Computed values

formula, space group, system, functional, conduction band minimum below the vacuum level [eV]
LaAuSn, F-43m, "(110) surface, 9.7 Å film", DFT (r2SCAN), 3.26